Calculated properties

BaAu5 (P6/mmm)
functional: HISS
near-Fermi-level density of states (DOS, window half-width ≈ 0.2 eV): 0.293 states/eV per atom

In6P2As3Sb (P2/m), neutral phosphorus vacancy, 24-site supercell
functional: DFT-r2SCAN
near-Fermi-level density of states (DOS, window half-width ≈ 0.4 eV): 0.321 states/eV per atom

Ba5Bi2O2 (C2/m)
functional: r2SCAN+D3(BJ)-ATM
theoretical band gap: 1.23 eV

inverse Heusler Fe2CoGe, copper incorporated on the iron sublattice (next to 4 Fe and 4 Ge), Cu doping level: 6.25%
functional: DFT-r2SCAN
a: 5.699 Å
⟨d⟩ from the doped site to its 8 NNs: 2.518 Å
ΔV/V (per-atom volumes): 0.297 %

(11-20)-oriented BaMoF6 surface (R-3m), 7.5 Å thick
functional: BEEF-vdW
maximum local spin moment: 1.700 Bohr magnetons

(1 1 0)-oriented CaSc4Ga5 surface (P4/mmm), 7.1 Å thick
functional: DFT-HSE06
WF: 3.88 eV

SrCa2Zn2 (Cmmm)
functional: PET-OMAD-S (machine-learned potential)
compression modulus: 24 GPa

SrNi2Ga2, (101) film, about 12 Å thick (on the ordered crystal's own axes), with In for the outermost Ga
functional: MS-PBEl
remark: doubtful
near-Fermi-level density of states (DOS, window half-width ≈ 0.2 eV): 0.536 states/eV per atom

Ni3GeSi2 (P21/m), (100) surface, 11.4 Å film
functional: DFT-HSE06
remark: doubtful: it includes the strain energy of another functional's geometry
specific surface energy: 1.65 J m-2

ordered BaMg0.5Cd0.5 (P4/mmm)
functional: PET-OMat-S (machine-learned potential)
cell volume per atom: 40.4 Å³/atom

PdAgSn4 (P4/mmm), lead incorporated on the tin sublattice, substituted fraction x = 1/16
functional: HSEsol
remark: doubtful
near-Fermi-level density of states (DOS, window half-width ≈ 0.4 eV): 0.411 states/eV per atom

LaZrSi (P4/nmm), tantalum incorporated on the zirconium sublattice, substituted fraction x = 1/8
functional: DFT-r2SCAN
near-Fermi-level density of states (DOS, window half-width ≈ 0.4 eV): 1.041 states/eV per atom

Sc2SbSe (P-6m2)
functional: PET-OMat-S (machine-learned potential)
frequency of the lowest Γ-point optical mode (negative values denote imaginary frequencies): 126.4 cm^-1

K2TiF5 (Immm)
functional: DFT-HSE06
maximum local spin moment: 0.785 Bohr magnetons

Ca3Ag4Al7 (P-1), neutral oxygen in an interstitial position, 28-site supercell
functional: v2-sregTM
near-Fermi-level density of states (DOS, window half-width ≈ 0.4 eV): 0.374 states/eV per atom

CdSn4Se5 (I4/mmm)
functional: SCAN+rVV10
near-Fermi-level density of states (DOS, window half-width ≈ 0.2 eV): 0.033 states/eV per atom

Pt2In3 (P-3m1)
functional: optB88-vdW
near-Fermi-level density of states (DOS, window half-width ≈ 0.4 eV): 0.274 states/eV per atom

Mg5Sc3 (Cmmm), manganese incorporated on the scandium sublattice (14-fold site), substituted fraction x = 1/12
functional: optPBE-vdW
remark: doubtful
total spin moment ms of the cell: 3.095 Bohr magnetons

(11-20)-oriented BaTlAs surface (P3m1), 6.9 Å thick
functional: optB88-vdW
ionization potential (IP): 3.59 eV

Cu2GeSe2Te (Imm2)
functional: mBEEF
near-Fermi-level density of states (DOS, window half-width ≈ 0.2 eV): 0.041 states/eV per atom

(11-20)-oriented CoPdNi3 surface (R3m), 6.3 Å thick
functional: DFT-r2SCAN
WF: 4.47 eV

(1 0 1)-oriented CeRuSiH surface (P4/nmm), 10.7 Å thick
functional: DFT-PBEsol
total magnetic moment per atom: 0.09 Bohr magnetons per atom

PrMn2Ge2 (I4/mmm), (100) surface, 3.9 Å film
functional: mBEEF
total magnetic moment per atom: 1.95 Bohr magnetons per atom

Ta2CrB6 (P6/mmm)
functional: DFT (LDA)
near-Fermi-level density of states (DOS, window half-width ≈ 0.4 eV): 0.423 states/eV per atom
spin polarization ratio near the Fermi energy: 29.40 %
maximum local spin moment: 1.448 Bohr magnetons

Co2NiPd (Pmm2)
functional: DFT (LDA)
near-Fermi-level density of states (DOS, window half-width ≈ 0.4 eV): 1.134 states/eV per atom
spin polarization ratio near the Fermi energy: -67.56 %
maximum local spin moment: 1.746 Bohr magnetons
local orbital moment on the most magnetic species: 0.087 Bohr magnetons

Sc8GeAs5 (I-4), phosphorus incorporated on the arsenic sublattice (site 1 of 2), substituted fraction x = 1/10
functional: DFT-r2SCAN
near-Fermi-level density of states (DOS, window half-width ≈ 0.4 eV): 0.853 states/eV per atom

YAg2In, slab model of the (110) surface, thickness ≈ 10 Å, Cu substituted for the outermost Ag
functional: HSEsol
near-Fermi-level density of states (DOS, window half-width ≈ 0.2 eV): 0.406 states/eV per atom

Sr3Au4Al2 (C2/m), neutral Sr interstitial, 27-atom cell
functional: BEEF-vdW
near-Fermi-level density of states (DOS, window half-width ≈ 0.4 eV): 0.534 states/eV per atom

Na3Ba3PBi2 (P-62m)
functional: DFT-HSE06
formation energy from the elements: -0.88 eV/atom

Ag4CdGe2S7 (Cc), bismuth incorporated on the germanium sublattice (site 1 of 2), substituted fraction x = 1/4
functional: MACE-MPA-0 (machine-learned potential)
energy of substitution: 0.79 eV

(1 0 0)-oriented Mg2AgAlSe4 surface (I-42m), 14.9 Å thick
functional: DFT-HSE06
theoretical minimum vertical band gap: 2.171 eV

Ga2AlPAs2 (Imm2)
functional: DFT-PBEsol
conduction-band effective mass: 0.09 m_e